Simulation summary

In the lab, unstrained MnCoSi (TiNiSi type, Pnma) shows an ordered moment of 3 μB (for Mn, approximate).
Task: estimate the SCAN result for Ni2In-type MnCoSi (at the lattice parameters of MnCoGe).
Answer: near-Fermi-level density of states (DOS, window half-width ≈ 0.2 eV) 0.564 states/eV per atom, near-EF spin polarization -9.14 % and maximum spin magnetic moment on a single atom 3.425 Bohr magnetons

Q: What does SCAN give for AgBGe (P63/mmc)?
A: The near-Fermi-level density of states (DOS, window half-width ≈ 0.2 eV) is 0.139 states/eV per atom.

Q: What does PBEsol give for GeMoCSn (Pmm2)?
A: The near-Fermi-level density of states (DOS, window half-width ≈ 0.2 eV) is 0.495 states/eV per atom and the ⟨vF⟩ is 4.526 10⁵ m/s.

As measured, unstrained Cr3Se4 (C2/m) has an ordered moment of 3 μB (for Cr, 4.2 K, Cr II site).
Task: estimate the PBE result for monoclinic Cr3Se4 (C2/m) (-1% axial strain in the [010] direction).
Answer: near-Fermi-level density of states (DOS, window half-width ≈ 0.2 eV) 0.328 states/eV per atom, near-EF spin polarization 73.41 %, maximum spin magnetic moment on a single atom 3.366 Bohr magnetons, strain energy 0.599 meV per atom and axial stress under uniaxial loading (tensile positive) -0.917 GPa

Q: What does PBEsol give for Ca2Ag2CTe (P-6m2) (remark: doubtful)?
A: The near-Fermi-level density of states (DOS, window half-width ≈ 0.2 eV) is 0.045 states/eV per atom.

Task: estimate the LDA result for Hf4CN3 (Pm-3m) (+0.5% biaxial strain in the (001) plane).
Answer: near-Fermi-level density of states (DOS, window half-width ≈ 0.2 eV) 0.274 states/eV per atom

Task: estimate the r²SCAN result for a sheet of SnSeTe.
Answer: near-Fermi-level density of states (DOS, window half-width ≈ 0.2 eV) 0.593 states/eV per atom

Task: estimate the WC result for W2NiCuAl4 (P4/mmm) (biaxial ε∥ = +0.8%, (001) plane).
Answer: near-Fermi-level density of states (DOS, window half-width ≈ 0.2 eV) 0.732 states/eV per atom

Q: What does PBEsol give for TiMoN2 (P-6m2)?
A: The near-Fermi-level density of states (DOS, window half-width ≈ 0.2 eV) is 0.343 states/eV per atom and the ⟨vF⟩ is 2.071 10⁵ m/s.

Task: estimate the PBEsol result for B2 ruthenium aluminide (Pm-3m) (biaxial ε∥ = +0.5%, (111) plane).
Answer: near-Fermi-level density of states (DOS, window half-width ≈ 0.2 eV) 0.797 states/eV per atom, ⟨vF⟩ 5.549 10⁵ m/s, strain energy 0.858 meV per atom and half-trace of the in-plane stress tensor (compression negative) 2.195 GPa

Q: What does PBE give for TaVCN (Pmm2) (P = 4 GPa)?
A: The near-Fermi-level density of states (DOS, window half-width ≈ 0.2 eV) is 0.715 states/eV per atom and the ⟨vF⟩ is 2.651 10⁵ m/s.

Q: What does PW91 give for an ultrathin sheet of vanadium disulfide (VS2)?
A: The near-Fermi-level density of states (DOS, window half-width ≈ 0.2 eV) is 0.763 states/eV per atom.